DFT results

DFT (PBEsol) predicts that the Sr-Au compound SrAu5 (No. 191) has a density of states within about 0.4 eV of the Fermi level of 0.351 states/eV per atom.
DFT (PBEsol) gives cinnabar (HgS) a lattice constant a of 4.110 Å, a lattice constant c of 9.415 Å, a density of 8.413 g/cm³, a mean distance to the nearest neighbour of 2.412 Å and a shortest distance between two atoms of 2.412 Å. In experiments on it, a = 4.14, c = 9.49 Å (cinnabar) and the density is 8.05 g/cm³ (cinnabar, single crystal).